DFT results

According to r2SCAN, a Zn atom (neighbours O at 1.96, 2.01 and 2.10 Å; nearest metal Ga at 2.71 Å; 1.61 Å from the defect) at an O vacancy (charge +1; the missing O was bonded to 1 In, 1 Ga and 2 Zn; nearest metals Zn at 1.6 Å, Ga at 1.9 Å, Zn at 2.3 Å, In at 3.0 Å and Ga at 3.2 Å) in glassy InGaZnO4 (remark: a learned potential made the glass; the structure isn't a minimum in HSE06; this form is never the stable one in HSE06) has a s-like net spin within the atom's PAW radius of 0.058 electrons, an α minus β p-electron population in the atom's PAW sphere of 0.044 electrons and an atomic d spin population ρd within the PAW radius of 0.008 electrons.